DFT results

## Zr3Mg(111) surface [Pm-3m, No. 221], film thickness 7.7 Å
PBEsol results
surface energy γ: 1.68 J/m^2

## AlN [F-43m], (110) surface, 7.7 Å film
SevenNet-0 (machine-learned potential) results
surface energy γ: 2.16 J/m^2